- Ta2NbCN2 (space group Cm, #8), neutral V_C defect (next to 6 Ta), 36-atom cell: DFT-r2SCAN electronic DOS in a window of about ±0.4 eV centered on the Fermi energy 0.361 states/eV per atom
- Cs2RbInI4 (space group P2/m, #10), Hg_In defect, 1 in 4: DFT-PBEsol net spin magnetisation per cell 1 μ_B, maximum spin magnetic moment on a single atom 0.393 μ_B
- (010) Ba3Au4Cu2 surface (space group C2/m, #12), 9.2 Å film: HISS (remark: doubtful: it includes the strain energy of another functional's geometry) specific surface energy 0.65 J/m²
- monoclinic zirconium(IV) oxide, Zn_Zr defect, 1 in 8: DFT-HSE06 lattice parameter a 5.165 Å, b lattice parameter 5.165 Å, c-axis lattice parameter 5.352 Å, average distance from the dopant site to its 7 nearest neighbors 2.223 Å, atomic volume change ΔΩ/Ω_0 0.265 %
- Si5Ge3Sn2 (space group Imm2, #44), neutral V_Sn defect (next to 2 Ge and 2 Si), 30-atom cell: DFT-r2SCAN average outward breathing displacement of the defect's nearest neighbours -0.377 Å, largest displacement of a host atom 0.478 Å
- (110) MgSc3Ru2 surface (space group P4/mmm, #123), 9.1 Å film: vdW-DF2 E_vac − E_F 3.36 eV
- ZnTe (zinc telluride) (space group P6_422, #181), (11-20)-oriented surface, 5.0 Å film: HISS theoretical bandgap energy 2.10 eV [measured: bulk ZnTe (F-43m): band gap 2.28 eV (298 K)]
- (11-20) MgZn3Se3Te surface (space group P3m1, #156), 10.3 Å film: DFT-PBEsol EA 3.71 eV